First-principles data

| Formula | Symmetry | Case | Theory | Perpendicular strain ε⊥ along the (0001) normal [%] |
|---|---|---|---|---|
| trigonal LaY2NC2 | P-3m1 | biaxially strained by -1% in the (0001) plane | DFT (r2SCAN) | 0.646 |
| rhombohedral ordered MoS0.5Se0.5Te | R3m | biaxially strained by -1.2% in the (0001) plane | r2SCAN+rVV10 | 0.755 |
| 3R-NbS2 | - | biaxially strained by +0.5% in the (0001) plane | r2SCAN+D3(BJ) | -0.150 |
| trigonal In3GaAl2N6 | P3m1 | biaxially strained by +2.4% in the (0001) plane | hybrid DFT (HSE06) | -1.458 |
| PdRuF6 | R-3 | -1% biaxial strain in the (0001) plane | DFT (r2SCAN) | 0.917 |
| wurtzite AlSb | - | biaxially strained by -1.5% in the (0001) plane | DFT (r2SCAN) | 0.671 |
| CuPt-ordered Ga0.5Al0.5As | - | biaxially strained by +1.5% in the (0001) plane | DFT (r2SCAN) | -0.678 |
| trigonal BaTiP2S8 | P-3 | biaxially strained by +3% in the (0001) plane | DFT (r2SCAN) | -1.831 |